We ran HSE06-D3(BJ)//r2SCAN+rVV10 with a ωB97M-V cluster correction on the reaction ZrCl4 → ZrCl3* + Cl* (dissociative adsorption) on bare siloxane-terminated α-quartz SiO$_2$(0001) (A$_{cell}$ = 1.44 nm²) (remark: r2SCAN+rVV10 missed its lab check on barriers; another bond may react more easily; may be largely strain) and found that its reverse barrier is 0.01 eV.
We ran PBEsol on HSE06 geometries on B on C's site next to B on C's site in 3C-SiC (F-43m) (3C polytype, charge +1, spin 1/2, about Cs symmetry, nucleus: Si with 2 C at 1.83 to 1.84 Å and 2 B at 1.98 Å, 1.98 Å from the atom with the most spin) (remark: probably depends on the cell's size) and found that its N↑ − N↓ in the atom's Voronoi cell is 0.011 electrons.
We ran rev-vdW-DF2 on the H_W defect 1.2 Å beneath the Si-terminated surface of tetragonal WSi$_2$(112) (H displaced to one side of the vacant site, energy includes forming the vacancy) (remark: metastable, as the impurity lies lower away from the site) and found that its H z-coordinate relative to the top atoms of the clean slab (positive towards vacuum) is -0.29 Å, its off-site relaxation distance of hydrogen is 1.80 Å, its minimum H–Si interatomic distance is 1.65 Å, its H Bader charge is -0.63 e and its largest shift in a host atom's position is 0.50 Å.
We ran DD-PBE0 on HSE06 geometries on Mn$_{\mathrm{i}}$ in zincblende SiGe (an ordered alloy, charge 0, spin 3/2, about C3v symmetry, nucleus: Ge with 4 Si at 2.38 to 2.40 Å, 4.9 Å from the atom with the most spin) (remark: the ground state is unsure; the isotropic part lacks core polarization) and found that its isotropic ⁷³Ge hyperfine constant is -3.94 MHz and its anisotropic ⁷³Ge hyperfine coupling constant b (A∥ = a + 2b) is -0.51 MHz.
When polar orthorhombic Hf$_{0.5}$Zr$_{0.5}$O$_2$ (space group Pca2_1) with 6.25% of the cations replaced by La and 3.12% by W (stress-free, one Zr$_{15}$Hf$_{14}$La$_2$WO$_{64}$ SQS, monodomain, 1 = long axis, 3 = polarization direction with fluorite as the nonpolar reference) is calculated with r2SCAN+rVV10, the piezoelectric tensor component e33 at fixed internal coordinates is 0.63 C/m², the internal-strain contribution to the piezoelectric constant e33 is -2.38 C/m² and the C33 at fixed internal atomic coordinates is 428 GPa.
When polar orthorhombic (Pca21) ZrO2 with Ce on 6.25% of the cation sites ((001) film at +2% biaxial strain, one quasi-random Zr30Ce2O64 cell, uniform polarization reversal with the polar and spacer layers swapping roles) is calculated with HSE06 on r2SCAN+rVV10 geometries (remark: the band's highest image may be no saddle), the calculated energy band gap (at the transition state) is 4.08 eV.
We ran rev-vdW-DF2 on the SiH$_3$N(CH$_3$)$_2$ adsorbate on the Si termination of Mo$_3$Si(110) with an existing PF$_3$ adlayer (3.7 PF$_3$ nm⁻²) (slab cell with a surface area of 1.35 nm²) (remark: this method missed its lab check on clean surfaces; the layer rearranges into a higher form than its reference, and a lower one may exist) and found that its E$_{ads}$ (negative if bound) is -1.41 eV and its ΔΔE_ads vs. clean surface (positive = weaker binding) is 0.85 eV.
When a vacancy of O in rutile TiO2 (P42/mnm) (charge 0, spin 1, about C1 symmetry, nucleus: Ti with 6 O at 1.98 to 2.05 Å, 7.52 Å from the atom with the most spin) is calculated with PBEsol on HSE06 geometries (remark: not checked against measurements), the C$_Q$(⁴⁷Ti) is 12.6 MHz.
When interstitial H in amorphous In-Ga-Zn-O with an In:Ga:Zn atomic ratio of 1:4:1 (averaged across samples) is calculated with HISS + transition-state theory with r2SCAN prefactors (remark: a learned potential made the glass; the activation energy is too high, to judge by measurements), the base-10 logarithm of the defect diffusivity in cm²/s at 100 °C in the +1 charge state is -21.2 and the base-10 logarithm of the defect diffusivity in cm²/s at 200 °C in the +1 charge state is -17.0.
We ran ωB97M-V/SMD//B3LYP-D4 on the H$_3$PO$_4$-aided water scission of the Si-O bond in Si(OH)F$_2$-OH, in the aqueous phase (extra explicit waters: 3, etchant: 1 M, mechanism: associative) (remark: this method missed its lab check) and found that its electronic energy change from the isolated reactants to the product complex is -45.1 kJ mol⁻¹.
When bond scission in Al(CH$_3$)$_3$* to give Al(CH$_3$)$_2$* and CH$_3$* on the IrAl(110) slab terminated by Al and Ir and precovered with iridium at 15.6 atoms/nm² (slab cell with a surface area of 1.02 nm²) is calculated with optB88-vdW//rev-vdW-DF2 (remark: the same calculation in rev-vdW-DF2 missed its lab check on clean surfaces' barriers; no saddle, as the path falls straight to the products; a reactant or product has no intact minimum), the maximum energy along the proposed reaction path, relative to the gas-phase reactant is -2.74 eV.
We ran PBEsol ΔSCF on r2SCAN+rVV10 geometries on a surface O atom (bonded to H and Hf, and to Ru of the adsorbate; accepting an H bond from O; level with the adsorbate-free surface's top heavy atom) beside intact adsorbed RuO4 on hydroxylated ($\bar{1}$11) surface of monoclinic HfO$_2$ (2.3 terminal OH/nm², 2.3 bridging OH/nm², 2.3 H$_2$O/nm²) (0.76 nm⁻² coverage) (remark: its lab check passed, but had no case like this; a bond of the surface opens) and found that its O 1s core-level binding energy (CLBE, from the surface's pre-adsorption vacuum level, aligned to one measured peak) is 536.50 eV and its binding energy offset of the oxygen 1s photoemission peak from the substrate's own peak is 1.62 eV.
When the bcc Mo(110) / ThSi2-type LaSi2(100) junction (bottom layer named first, 26:3 surface-cell coincidence, residual strain ≤ 1.4%, close-packed rows at 7° to those of the preceding crystal) is calculated with DFT (PBEsol) (remark: the same calculation in r2SCAN missed its lab check; an idealized interface; a layer is distorted or partly rebuilt; a lower structure may exist), the work of adhesion of LaSi$_2$ on Mo is 3.04 J/m^2.
We ran r2SCAN+rVV10//rev-vdW-DF2 on cyclo[CCHCH$_2$CHCHCHCHCH]* + * → cyclo[CCCH$_2$CHCHCHCHCH]* + H* over Rh(100) (remark: the same calculation in rev-vdW-DF2 missed its lab check) and found that its forward activation barrier from the adsorbed reactant is 0.47 eV.
When F$_{\mathrm{i}}$ in cubic Nb (Im$\bar{3}$m) (p(F$_2$) = 1 bar, compound formation neglected) is calculated with r2SCAN+rVV10 on rescaled r2SCAN geometries (remark: not checked against measurements; beyond the dilute limit, so only a formal value), the common logarithm of the equilibrium F-to-host atom ratio in solid solution at 100 °C is 28.5, the common logarithm of the equilibrium F-to-host atom ratio in solid solution at 400 °C is 14.2 and the common logarithm of the equilibrium F-to-host atom ratio in solid solution at 800 °C is 7.7.
When a single Co adatom on Al(111) with Bi in a quarter of its top layer is calculated with transition-state theory on RPBE (remark: not checked against measurements; the adatom is metastable, as it's lower once it enters or rearranges the surface; the adatom is partly embedded, or the surface buckles under it; the added element's arrangement is assumed; the prefactor is assumed, and may be tenfold off; only a scale, as the barrier is under 3 kT), the rate per path of the adatom exchange mechanism with a surface-layer atom at 250 °C is 6.7e+11 s⁻¹ and the rate per path of the adatom exchange mechanism with a surface-layer atom at 400 °C is 1.6e+12 s⁻¹.